formula & space group & system & method & result \\
\hline
ordered Rb0.5K0.5InO & Cm, monoclinic & - & r2SCAN & calculated direct gap E$_{g}$^dir 1.49 eV \\
Sc$_{2}$HfPt$_{3}$ & Immm & - & r2SCAN & 400–700 nm absorption cross section per volume of a sphere in water in the small-particle limit 18 μm²/μm³; 700–1350 nm absorption cross section per volume of a sphere in water in the small-particle limit 5.1 μm²/μm³ \\
Sc3AuN & R-3c & - & r2SCAN & calculated E$_{g}$^SOC 0.00 eV \\
AuAsTe & Ima2 & - & r2SCAN+rVV10 & number of 5s electrons per tellurium atom in filled states 1.9; centre of gravity of the occupied Te 5s states with respect to the Fermi energy -11.84 eV; number of 5p electrons per tellurium atom in filled states 4.1; centre of gravity of the occupied Te 5p states with respect to the Fermi energy -3.57 eV \\
Mg2Ta2FeCoIr2 & P-4m2 & - & r2SCAN & ΔE$_{f}$ -0.38 eV per atom \\
Ba$_{2}$CoO$_{4}$ & P2$_{1}$/c & - & r2SCAN+U & linear pressure coefficient of E$_{g}$ -17.4 meV/GPa; calculated dE_g/d ln V 1.07 eV; calculated change in the smallest direct energy gap per unit volumetric strain 1.07 eV; relative change in magnetic moment per unit volumetric strain, (dM/M)/(dV/V) 0.05; bulk modulus 61.6 GPa \\
La8MgAl2 & Immm & - & r2SCAN & volume per atom 32.2 A^3/atom \\
CoRh$_{4}$Pt & P4/mmm & - & r2SCAN & main component V$_{zz}$ of the EFG tensor at Co 2.50 ×10²¹ V/m²; (V$_{xx}$ − V$_{yy}$)/V$_{zz}$ at the Co site 0.00; magnitude of e²qQ/h at the Co site 25.4 MHz; highest NQR transition frequency for Co 5.45 MHz \\
AgZnGaTe3 & Cm & - & r2SCAN+rVV10 & shear elastic modulus 19.4 GPa; Young's modulus (Y) 51.6 GPa; Poisson's coefficient ν 0.33; mass density 5.87 g/cm^3; bulk modulus 49.8 GPa; A$_{U}$ 0.81 \\
TiIr4Zn3 & I4/mmm & 193Ir Mössbauer spectrum & r2SCAN & Ir isomer shift relative to Ir metal -0.54 mm/s \\
C$_{3}$H$_{4}$BN$_{2}$Cl$_{3}$ & P-1 & - & r2SCAN+rVV10 & hole effective mass at 10° from the normal to the ab plane 1.9 m_e; m*$_{h}$ (11° off [1−10]) 7.2 m_e; m*$_{h}$ (5° off [110]) 13 m_e \\
GaCrMoO$_{6}$ & P4$_{2}$nm & - & r2SCAN+U & Pugh's ratio B/G 2.08; longitudinal sound velocity 8.07 km s⁻¹; transverse acoustic velocity 4.37 km s⁻¹; Debye sound velocity v$_{D}$ 4.87 km s⁻¹; Debye temperature 666 K; κ$_{min}$ 2.0 W m⁻¹ K⁻¹ \\
CeReH$_{9}$ & P6$_{3}$/mmc & - & r2SCAN & magnitude of the Ce spin magnetic moment with spin-orbit coupling 1.26 μ_B; net spin moment with SOC 1.86 μB per formula unit \\
Li$_{3}$MoO$_{4}$ & Pmmn & - & HSE06 & calculated direct gap E$_{g}$^dir 1.42 eV \\
SrCa$_{3}$S$_{4}$ & P4/mmm & - & r2SCAN shifted to the HSE06 gap & direct absorption edge (α = 1 μm⁻¹) 4.07 eV; calculated E$_{onset}$ − E$_{g}$ 0.65 eV; direct absorption edge (α = 10 μm⁻¹) 4.25 eV; direct absorption coefficient at 589 nm 0.00 per μm; ideal solar cell efficiency η (thickness L = 0.5 μm, direct absorption) 0.1 % \\
La$_{3}$TeO$_{7}$ & Cmcm & - & r2SCAN & ε$_{1}$ at 633 nm 4.6; ε″(633 nm) 0.03 \\